Computed values

[mBJ] Ag2 Ga1 In1 Mg4 S8 (space group Amm2, No. 38): median energy of the optical transitions = 7.723 eV
[PBEsol] Ca1 Mg2 Rh1 (010) surface (space group Pnma, No. 62), 11.7 Å thick film: surface energy = 0.90 J/m2